First-principles data

Compound  Space group  Theory  Cell volume per atom [Å^3/atom]
CaNi4Pr3  P-6m2, No. 187  r2SCAN  25.3
VB3  R-3m  r2SCAN  8.4
CdMg2S3  Cmc2_1, No. 36  r2SCAN  23.4
Ca3N  R-3c, No. 167  r2SCAN  29.5
Cl2F3LiMoO  P-1, No. 2  rev-vdW-DF2  17.7
InSnTe2  R-3m, No. 166  r2SCAN+rVV10  30.6
NdPaO4  R-3m  r2SCANh  13.7
I6PdTl4  P4/mnc, No. 128  r2SCAN+rVV10  36.5